DFT results

compound, case, method, remark, result
vitreous SiO2, "one CO molecule, at one cell's bottleneck, in a ring of 9 Si and 9 O atoms, centred 2.56 Å from the nearest atom of the undisturbed glass, closest contact C to O 2.74 Å, at the transition state", r²SCAN+rVV10, a learned potential made the glass, "rigid-host harmonic ω_max of the guest 2180 cm^-1; ω_harm of the guest (2nd highest mode, fixed host) 200 cm^-1; guest harm. vib. freq. (3rd highest, glass fixed) 190 cm^-1; 4th highest harmonic frequency from the guest-only partial Hessian 110 cm^-1; 5th highest harmonic frequency from the guest-only partial Hessian 70 cm^-1"
"SiN:H (amorphous, H content 20 at.%, model Si44N62H26)", "one CO2 molecule, at one cell's lowest site, centred 1.74 Å from the nearest atom of the undisturbed glass, closest contact O to H 1.97 Å, at rest", r²SCAN+rVV10, "the glass is a bond-switching model; for the intact gas, which may also react with the glass", 7th highest harmonic frequency from the guest-only partial Hessian 170 cm^-1; 8th highest harmonic frequency from the guest-only partial Hessian 150 cm^-1; 9th highest harmonic frequency from the guest-only partial Hessian 70 cm^-1
7 at.% F-doped silica glass (SiOF) modeled as Si36F8O68, "one NO molecule, at one cell's bottleneck, centred 2.49 Å from the nearest atom of the undisturbed glass, closest contact N to F 2.58 Å, at the transition state", r²SCAN+rVV10, the glass is a bond-switching model; the search can miss sites where the gas takes an electron or reacts, "rigid-host harmonic ω_max of the guest 1980 cm^-1; ω_harm of the guest (2nd highest mode, fixed host) 200 cm^-1; guest harm. vib. freq. (3rd highest, glass fixed) 170 cm^-1; 4th highest harmonic frequency from the guest-only partial Hessian 140 cm^-1; 5th highest harmonic frequency from the guest-only partial Hessian 120 cm^-1"
Si27C18O45H54 model of organosilicate glass (SiCOH) with a methyl-to-silicon ratio of 2:3, "one CH4 molecule, at one cell's lowest site, centred 1.04 Å from the nearest atom of the undisturbed glass, closest contact H to H 2.46 Å, at rest", r²SCAN+rVV10, the glass is a bond-switching model, 7th highest harmonic frequency from the guest-only partial Hessian 1320 cm^-1; 8th highest harmonic frequency from the guest-only partial Hessian 1320 cm^-1; 9th highest harmonic frequency from the guest-only partial Hessian 1310 cm^-1; 10th highest harmonic frequency from the guest-only partial Hessian 240 cm^-1; 11th highest harmonic frequency from the guest-only partial Hessian 170 cm^-1; 12th highest harmonic frequency from the guest-only partial Hessian 150 cm^-1
hydrogen-free a-SiOC containing 9 at.% carbon (Si42C10O64 cell), "one H2 molecule, at one cell's bottleneck, in a ring of 7 Si and 7 O atoms, centred 2.3 Å from the nearest atom of the undisturbed glass, closest contact H to O 2.21 Å, at the transition state", r²SCAN+rVV10, the glass is a bond-switching model, "rigid-host harmonic ω_max of the guest 4430 cm^-1; ω_harm of the guest (2nd highest mode, fixed host) 650 cm^-1; guest harm. vib. freq. (3rd highest, glass fixed) 480 cm^-1; 4th highest harmonic frequency from the guest-only partial Hessian 430 cm^-1; 5th highest harmonic frequency from the guest-only partial Hessian 330 cm^-1"
amorphous Al2SiO5, "one He atom, at one cell's lowest site, centred 2.5 Å from the nearest atom of the undisturbed glass, closest contact He to O 2.65 Å, at rest", r²SCAN+rVV10, a learned potential made the glass; bonds of the glass change; counted from a lower form of the glass, "rigid-host harmonic ω_max of the guest 290 cm^-1; ω_harm of the guest (2nd highest mode, fixed host) 210 cm^-1; guest harm. vib. freq. (3rd highest, glass fixed) 130 cm^-1"
amorphous ZrO2, "one Ar atom, at one cell's bottleneck, in a ring of 5 Zr and 5 O atoms, centred 0.95 Å from the nearest atom of the undisturbed glass, closest contact Ar to O 2.41 Å, at the transition state", r²SCAN+rVV10, a learned potential made the glass; bonds of the glass change; a lower path may be missing, "rigid-host harmonic ω_max of the guest 330 cm^-1; ω_harm of the guest (2nd highest mode, fixed host) 190 cm^-1"
vitreous HfO2, "one He atom, at one cell's bottleneck, in a ring of 3 Hf and 3 O atoms, centred 1.62 Å from the nearest atom of the undisturbed glass, closest contact He to O 1.94 Å, at the transition state", r²SCAN+rVV10, a learned potential made the glass, "rigid-host harmonic ω_max of the guest 870 cm^-1; ω_harm of the guest (2nd highest mode, fixed host) 740 cm^-1"
vitreous Si4O5N2, "one Ne atom, at one cell's lowest site, centred 3.2 Å from the nearest atom of the undisturbed glass, closest contact Ne to O 3.20 Å, at rest", r²SCAN+rVV10, a learned potential made the glass, "rigid-host harmonic ω_max of the guest 60 cm^-1; ω_harm of the guest (2nd highest mode, fixed host) 40 cm^-1; guest harm. vib. freq. (3rd highest, glass fixed) 30 cm^-1"
CH2-bridged OSG (SiCOH) with CH2 at 25% of the bridging sites (modeled as Si32C16O48H32), "one CO2 molecule, at one cell's lowest site, centred 2.94 Å from the nearest atom of the undisturbed glass, closest contact O to H 2.75 Å, at rest", r²SCAN+rVV10, the glass is a bond-switching model, "rigid-host harmonic ω_max of the guest 2410 cm^-1; ω_harm of the guest (2nd highest mode, fixed host) 1350 cm^-1; guest harm. vib. freq. (3rd highest, glass fixed) 640 cm^-1; 4th highest harmonic frequency from the guest-only partial Hessian 640 cm^-1; 5th highest harmonic frequency from the guest-only partial Hessian 90 cm^-1; 6th highest harmonic frequency from the guest-only partial Hessian 80 cm^-1"
vitreous La2O3, "one H2O molecule, at one cell's lowest site, centred 2.64 Å from the nearest atom of the undisturbed glass, closest contact H to O 1.54 Å, at rest", r²SCAN+rVV10, "a learned potential made the glass; for the intact gas, which may also react with the glass; a structure isn't fully relaxed", 7th highest harmonic frequency from the guest-only partial Hessian 300 cm^-1; 8th highest harmonic frequency from the guest-only partial Hessian 250 cm^-1; 9th highest harmonic frequency from the guest-only partial Hessian 230 cm^-1
hydrogenated amorphous silicon carbon nitride (SiCN:H) with 21 at.% H (model composition Si46N32C26H28), "one Xe atom, at one cell's bottleneck, in a ring of 6 Si, 3 C and 3 N atoms, centred 1 Å from the nearest atom of the undisturbed glass, closest contact Xe to H 2.07 Å, at the transition state", r²SCAN+rVV10, the glass is a bond-switching model, "rigid-host harmonic ω_max of the guest 210 cm^-1; ω_harm of the guest (2nd highest mode, fixed host) 170 cm^-1"
hydrogenated amorphous silicon carbon nitride (SiCN:H) with 39 at.% H (model composition Si36N22C28H54), "one HF molecule, at one cell's bottleneck, centred 1.91 Å from the nearest atom of the undisturbed glass, closest contact H to H 1.88 Å, at the transition state", r²SCAN+rVV10, "the glass is a bond-switching model; for the intact gas, which may also react with the glass", "rigid-host harmonic ω_max of the guest 3940 cm^-1; ω_harm of the guest (2nd highest mode, fixed host) 310 cm^-1; guest harm. vib. freq. (3rd highest, glass fixed) 160 cm^-1; 4th highest harmonic frequency from the guest-only partial Hessian 120 cm^-1; 5th highest harmonic frequency from the guest-only partial Hessian 80 cm^-1"
organosilicate glass (SiCOH) with CH3/Si = 1/3 (Si30C10O55H30 model), "one CO molecule, at one cell's bottleneck, in a ring of 12 Si and 12 O atoms, centred 1.68 Å from the nearest atom of the undisturbed glass, closest contact O to H 2.33 Å, at the transition state", r²SCAN+rVV10, the glass is a bond-switching model, "rigid-host harmonic ω_max of the guest 2160 cm^-1; ω_harm of the guest (2nd highest mode, fixed host) 270 cm^-1; guest harm. vib. freq. (3rd highest, glass fixed) 170 cm^-1; 4th highest harmonic frequency from the guest-only partial Hessian 160 cm^-1; 5th highest harmonic frequency from the guest-only partial Hessian 140 cm^-1"
vitreous Ta2O5, "one N2 molecule, at one cell's lowest site, centred 2.61 Å from the nearest atom of the undisturbed glass, closest contact N to O 2.59 Å, at rest", r²SCAN+rVV10, a learned potential made the glass, "rigid-host harmonic ω_max of the guest 2500 cm^-1; ω_harm of the guest (2nd highest mode, fixed host) 230 cm^-1; guest harm. vib. freq. (3rd highest, glass fixed) 220 cm^-1; 4th highest harmonic frequency from the guest-only partial Hessian 170 cm^-1; 5th highest harmonic frequency from the guest-only partial Hessian 130 cm^-1; 6th highest harmonic frequency from the guest-only partial Hessian 90 cm^-1"
"SiBCN glass (H atomic fraction 8%, model stoichiometry Si28B24N54C8H10)", "one Ar atom, at one cell's bottleneck, in a ring of 4 Si, 3 B and 7 N atoms, centred 1.73 Å from the nearest atom of the undisturbed glass, closest contact Ar to H 2.07 Å, at the transition state", r²SCAN+rVV10, the glass is a bond-switching model, "rigid-host harmonic ω_max of the guest 390 cm^-1; ω_harm of the guest (2nd highest mode, fixed host) 260 cm^-1"
amorphous Al3O3N, "one He atom, at one cell's lowest site, centred 2.54 Å from the nearest atom of the undisturbed glass, closest contact He to O 2.57 Å, at rest", r²SCAN+rVV10, a learned potential made the glass, "rigid-host harmonic ω_max of the guest 340 cm^-1; ω_harm of the guest (2nd highest mode, fixed host) 220 cm^-1; guest harm. vib. freq. (3rd highest, glass fixed) 160 cm^-1"
amorphous SiO2 with one OH group to six Si (modelled as Si36O75H6), "one HCl molecule, at one cell's lowest site, centred 2.49 Å from the nearest atom of the undisturbed glass, closest contact H to O 1.69 Å, at rest", r²SCAN+rVV10, the glass is a bond-switching model, "rigid-host harmonic ω_max of the guest 2280 cm^-1; ω_harm of the guest (2nd highest mode, fixed host) 760 cm^-1; guest harm. vib. freq. (3rd highest, glass fixed) 560 cm^-1; 4th highest harmonic frequency from the guest-only partial Hessian 160 cm^-1; 5th highest harmonic frequency from the guest-only partial Hessian 130 cm^-1; 6th highest harmonic frequency from the guest-only partial Hessian 80 cm^-1"
hydrogenated amorphous silicon carbide (SiC:H) with 42% H (modelled as Si40C44H60), "one NO molecule, at one cell's bottleneck, centred 1.54 Å from the nearest atom of the undisturbed glass, closest contact O to H 1.98 Å, at the transition state", r²SCAN+rVV10, "the glass is a bond-switching model; the search can miss sites where the gas takes an electron or reacts; for the intact gas, which may also react with the glass", "rigid-host harmonic ω_max of the guest 1830 cm^-1; ω_harm of the guest (2nd highest mode, fixed host) 310 cm^-1; guest harm. vib. freq. (3rd highest, glass fixed) 300 cm^-1; 4th highest harmonic frequency from the guest-only partial Hessian 220 cm^-1; 5th highest harmonic frequency from the guest-only partial Hessian 120 cm^-1"
Si28B6P4O75 model of BPSG with three B and two P for every 14 Si, "one CO2 molecule, at one cell's lowest site, centred 2.95 Å from the nearest atom of the undisturbed glass, closest contact C to O 2.94 Å, at rest", r²SCAN+rVV10, the glass is a bond-switching model, "rigid-host harmonic ω_max of the guest 2410 cm^-1; ω_harm of the guest (2nd highest mode, fixed host) 1350 cm^-1; guest harm. vib. freq. (3rd highest, glass fixed) 640 cm^-1; 4th highest harmonic frequency from the guest-only partial Hessian 640 cm^-1; 5th highest harmonic frequency from the guest-only partial Hessian 120 cm^-1; 6th highest harmonic frequency from the guest-only partial Hessian 90 cm^-1"
sp²-hybridized amorphous BN, "one Xe atom, at one cell's bottleneck, in a ring of 7 B and 7 N atoms, centred 0.94 Å from the nearest atom of the undisturbed glass, closest contact Xe to N 2.58 Å, at the transition state", r²SCAN+rVV10, the glass is a bond-switching model; bonds of the glass change, "rigid-host harmonic ω_max of the guest 200 cm^-1; ω_harm of the guest (2nd highest mode, fixed host) 180 cm^-1"
vitreous Si3N4, "one Kr atom, at one cell's bottleneck, in a ring of 5 Si and 5 N atoms, centred 1.04 Å from the nearest atom of the undisturbed glass, closest contact Kr to Si 2.20 Å, at the transition state", r²SCAN+rVV10, a learned potential made the glass; bonds of the glass change, "rigid-host harmonic ω_max of the guest 330 cm^-1; ω_harm of the guest (2nd highest mode, fixed host) 260 cm^-1"
vitreous HfAl2O5, "one He atom, at one cell's bottleneck, in a ring of 4 Al, 2 Hf and 6 O atoms, centred 1.55 Å from the nearest atom of the undisturbed glass, closest contact He to O 2.06 Å, at the transition state", r²SCAN+rVV10, a learned potential made the glass, "rigid-host harmonic ω_max of the guest 740 cm^-1; ω_harm of the guest (2nd highest mode, fixed host) 290 cm^-1"
Si32P4O74 model of phosphosilicate glass with one phosphorus atom per eight silicon atoms, "one Cl2 molecule, at one cell's bottleneck, centred 1.71 Å from the nearest atom of the undisturbed glass, closest contact Cl to O 2.73 Å, at the transition state", r²SCAN+rVV10, the glass is a bond-switching model; the gas only turns or shifts at the saddle, "rigid-host harmonic ω_max of the guest 550 cm^-1; ω_harm of the guest (2nd highest mode, fixed host) 220 cm^-1; guest harm. vib. freq. (3rd highest, glass fixed) 200 cm^-1; 4th highest harmonic frequency from the guest-only partial Hessian 180 cm^-1; 5th highest harmonic frequency from the guest-only partial Hessian 110 cm^-1"